r2SCAN+U predicts that rhombohedral CaFeSn(PO4)3 [R3c, no. 161] has a net magnetization of 0.00 μB/atom.
r²SCAN gives rhombohedral LaTi4Pd2 [R-3m, no. 166] (remark: the magnetic order is undecided) a net magnetization of 0.00 μB/atom.
r2SCAN+rVV10 predicts that Ag3RuCl6 [P21/c] has a maximum local magnetic moment of 0.69 μB, a spontaneous magnetization of 0.00 T and an energy by which FM order is favored over the best competing order of -4 meV per magnetic atom.
r2SCAN+rVV10 predicts that Lu2MnO3(CN2) [P-6m2] has a magnetisation μ₀M with spins free to rotate of 0.00 T and a net magnetization per magnetic atom after relaxation of the spin directions of 0.00 μB.
r²SCAN predicts that hexagonal SrMn2Ge [P63/mmc, no. 194] has a maximum local magnetic moment of 3.69 μB, a spontaneous magnetization of 0.00 T, a magnitude of the spin polarisation P at the Fermi energy of 0.00 % and an energy by which FM order is favored over the best competing order of -172 meV per magnetic atom.
r²SCAN predicts that the (001) surface of Sr-åkermanite (Sr2MgSi2O7) [P-421m] has a surface energy σ of 1.17 J/m².
r²SCAN gives trigonal Li14MgNi3N6 [P31m, no. 157] a mass per unit volume of 2.42 g/cm^3, an energy relative to the most stable decomposition products of 60 meV per atom, a cohesive energy E_c of 3.18 eV atom⁻¹ and a Fermi-level density of states of 0.25 per eV per atom.
r2SCAN+U predicts that orthorhombic CoGaVO4 [Imma, no. 74] has a mean atomic volume of 10.6 A^3/atom.
r2SCAN+rVV10 predicts that WSe3 [P21] (no spin) has a calculated lowest direct bandgap of 1.27 eV.
r2SCAN+U gives orthorhombic MnFeF5 [Pmma, no. 51] a modulus of rigidity of 34 GPa and an E-modulus of 91 GPa.
r²SCAN gives monoclinic MgFe2ScN3 [Cm, no. 8] a net magnetization of 0.00 μB/atom.
PBEsol+DMFT at 600 K with a fixed double counting, paramagnetic predicts that TaMoMn4Al2 [P4/mmm] (double counting: fixed, bands: pbesol, kelvin: 600) has a band gap of the paramagnetic state from DMFT of 0.0 eV, a mass renormalisation factor within DMFT of 1.74, a γ_DMFT per f.u. of 45.1 mJ/(mol K²), a maximum single-axis long-lived local moment of the paramagnetic phase from DMFT of 0.70 μB and a largest equal-time local moment ⟨m_z²⟩^(1/2) from dynamical mean-field theory (DMFT) of 2.02 μB.
r2SCAN+U predicts that LiYVO4 [Pmc21] has a mean atomic volume of 10.3 A^3/atom.
r²SCAN gives cubic BaSrRuNbO6 [F-43m, no. 216] a maximum local magnetic moment of 0.63 μB, a spontaneous magnetization of 0.09 T, a magnitude of the spin polarisation P at the Fermi energy of 100 % and an energy by which FM order is favored over the best competing order of 49 meV per magnetic atom.
r2SCAN+rVV10 predicts that orthorhombic Al2SnAs2 [Amm2, no. 38] has a ΔE_f of -0.39 eV atom⁻¹.
r2SCAN+U gives colquiriite-type LiCaFeF6 (remark: the magnetic order is undecided) a maximum local magnetic moment of 4.10 μB, a spontaneous magnetization of 0.00 T and an energy by which FM order is favored over the best competing order of 0.0 meV per magnetic atom.
r2SCAN+rVV10 predicts that monoclinic V2AlAs3 [P21, no. 4] has a mass per unit volume of 5.41 g/cm^3, an energy relative to the most stable decomposition products of 88 meV per atom, a cohesive energy E_c of 4.36 eV atom⁻¹ and a Fermi-level density of states of 0.22 per eV per atom.
r²SCAN predicts that Co5Pd3 [P4/mmm] (remark: the magnetic order is undecided) has a net magnetization of 1.33 μB/atom.
HSE06 predicts that tetragonal NaCdOF [P4/mmm, no. 123] has a calculated band gap of 1.58 eV.
r²SCAN predicts that monoclinic Sr4Ni2O7 [C2/m, no. 12] has an occupied O p-band center of -2.34 eV.
r²SCAN gives Fe3CoNi4B4 [Aem2] a mass per unit volume of 7.95 g/cm^3, an energy relative to the most stable decomposition products of 33 meV per atom, a cohesive energy E_c of 5.41 eV atom⁻¹ and a Fermi-level density of states of 0.55 per eV per atom.
r²SCAN predicts that Ru2SiO6 [P42/mnm] has a mass per unit volume of 6.27 g/cm^3, an energy relative to the most stable decomposition products of 109 meV per atom and a cohesive energy E_c of 5.50 eV atom⁻¹.
PBEsol gives tetragonal Mo7ReSi16 [P4/mmm, no. 123] a mass per unit volume of 6.85 g/cm^3, an energy relative to the most stable decomposition products of 3 meV per atom and a Fermi-level density of states of 0.16 per eV per atom.
r²SCAN gives orthorhombic MnNiAl [Imma, no. 74] a mass per unit volume of 5.92 g/cm^3, a cohesive energy E_c of 4.23 eV atom⁻¹ and a Fermi-level density of states of 0.107 per eV per atom.
r2SCAN+U gives cubic ScVF6 [Fm-3m, no. 225] a mean atomic volume of 15.4 A^3/atom.
r2SCAN+rVV10 predicts that rhombohedral scandium selenite (Sc2(SeO3)3) [R3m, no. 160] has a calculated band gap of 3.20 eV.
r2SCAN+rVV10 gives monoclinic Mn3CoP3 [P21/m, no. 11] a mean atomic volume of 12.8 A^3/atom.
r2SCAN+rVV10 predicts that Si2S5 [P2/c] has a ΔE_f of -0.56 eV atom⁻¹.
r2SCAN+rVV10 predicts that Ti3RuS6 [R-3] has a mean atomic volume of 16.8 A^3/atom.
r²SCAN gives D022 CrNi3 a mean atomic volume of 10.9 A^3/atom.
r²SCAN gives rhombohedral ZrTiMn3Ni [R3m, no. 160] a modulus of rigidity of 86 GPa and an E-modulus of 205 GPa.
r²SCAN gives cubic Ti2RuSi [Fm-3m, no. 225] a ΔE_f of -0.49 eV atom⁻¹.